Computed values

crystal; symmetry; case; measured; functional; result
Zn2GeS4; I-42m; -; -; r²SCAN; ΔE_f -0.73 eV per atom
CoAuSn2; P-3m1; -; -; r2SCAN+rVV10; ΔE_f -0.06 eV per atom
80 nm of Ge with 5×10¹⁹ cm⁻³ P on 1×10¹⁶ cm⁻³ Al, after 1000 s at 560 °C; -; -; -; VASP (LDA); active doping level at the surface 1.80 10¹⁹ cm⁻³
ZrGeTe; P4/nmm; -; density 7.66 g/cm³ (tetragonal, X-ray density); r2SCAN+rVV10; "volumetric mass density 7.07 g cm⁻³; E_hull (compound itself excluded from the hull) -59 meV atom⁻¹; cohesive energy 5.10 eV per atom; total DOS at the Fermi energy 0.18 per eV per atom"
(111) crystal face of Pt; -; -; -; VASP (RPBE); "lowest energy of exchange with the subsurface layer 0.00 eV; residual of OH from the linear scaling relationship (LSR) 0.29 eV; η_ORR 0.635 V; HER overpotential η_HER 0.19 V"
HfO2: monoclinic HfO2 with 1 O and 4 H added, in charge state +2, structure 9545e7; -; -; -; our DFT code (PBEsol); E − E_start -0.24 eV
GeI2 (germanium diiodide); R-3m; H interstitial; -; r2SCAN+rVV10, against HSE06's band edges; "deepest defect transition level, from the nearer of the VBM and CBM 1.05 eV; donor CTL below the CB minimum 1.54 eV; acceptor level of interstitial hydrogen above the valence-band maximum 1.05 eV"
Rb2Sn2O3; I213; -; -; r²SCAN; "volumetric mass density 4.66 g cm⁻³; E_hull (compound itself excluded from the hull) -62 meV atom⁻¹; cohesive energy 3.93 eV per atom"
4H-SiC, doped with 10^20.2 cm⁻³ Al, grown at 1970 °C with anion share 1; -; -; -; our DFT code (r2SCAN); "log10 of the hole concentration in cm⁻³ 19.77; log10 of the compensating charge density in e/cm³ 15.67; log10 concentration at the solubility limit (at./cm³) 20.44; chemical-potential supersaturation -0.251 eV"
Cs2Pt3Ge4; Ibam; -; -; r2SCAN+rVV10; calculated E_g 0.00 eV
wurtzite InN; P63mc; (21-30) surface; -; r2SCAN+rVV10; surface energy σ 1.72 J/m2
ZrBeBi; Cmcm; -; -; r²SCAN; V/N 21.9 Å³/atom
GeS3Cl; R32; -; -; r2SCAN+D4; ΔE_f -0.38 eV per atom
VPS; Immm; -; -; GGA-PBE; "maximum magnetic moment on an individual atom 0.56 Bohr magnetons; magnetization 0.15 T; abs(P(E_F)) 38 %; E(lowest non-FM order) − E(FM) 4 meV per magnetic atom"
ScPo (scandium polonide); P63/mmc; -; -; r2SCAN+rVV10; ΔE_f -0.98 eV per atom
calcite calcium carbonate; -; -; -; r2SCAN+rVV10; "E_ST (hole) 0.89 eV; depth of the hole polaron level 2.07 eV"